Within r2SCAN+rVV10, a capacitor at V = 0 (film: wurtzite Al0.67Sc0.33N (0001), both electrodes: RuAl (001) with Al termination) (8 cation planes thick, ordered alloy with zigzag chains of the rarer cation, CsCl-type RuAl strained to fit the film, abrupt single-domain model, at the interface that the polarization points toward) (remark: not checked against measurements; the electrode is strained by up to 5.5%) is found to have an area-normalised count of contacts from film scandium to electrode ruthenium of 1.2 per nm², a minimum d(Sc–Ru) across the interface (film Sc, electrode Ru) of 3.73 angstrom and a mean contact distance d(Sc_film–Ru_electrode) of 3.73 angstrom.
Within r2SCAN+rVV10, (0001)-oriented WZ Al0.67Sc0.33N between two shorted SrRuO3(001) electrodes terminated by RuO2 planes (8 cation planes thick, ordered alloy with zigzag chains of the rarer cation, cubic perovskite SrRuO3 strained to fit the film, single domain, at the interface that the polarization points toward) (remark: not checked against measurements; the electrode is strained by up to 6.2%; an electrode reconstructed; an interface reacted) is found to have an area-normalised count of contacts from film scandium to electrode ruthenium of 7.2 per nm², a minimum d(Sc–Ru) across the interface (film Sc, electrode Ru) of 2.62 angstrom, a mean contact distance d(Sc_film–Ru_electrode) of 2.95 angstrom, an area-normalised count of contacts from film nitrogen to electrode strontium of 2.4 per nm², a minimum d(N–Sr) across the interface (film N, electrode Sr) of 2.96 angstrom and a mean contact distance d(N_film–Sr_electrode) of 3.03 angstrom.